Simulation summary

Calculations on the (100) face of ZnNd4S3 in I4/mmm with DFT (r2SCAN) yield a surface energy of 0.73 J/m2.
Calculations on BeZnGe2N4 in Pc with DFT (r2SCAN) yield a volume of 10.2 Å³/atom.
With DFT (r2SCAN), we obtain for Mn12Fe17 in I-43m (remark: not an altermagnet) a spin polarisation of a current along its best direction of 0.00 %, a largest altermagnetic splitting of 0.00 eV and a mean altermagnetic splitting of 0.000 eV.
With DFT (r2SCAN), we obtain for CuRuO4 in Pnc2 a density of 6.34 g/cm³, an energy above competing phases of 35 meV/atom, a cohesive energy of 4.44 eV/atom and a states at Fermi level of 0.19 per eV per atom.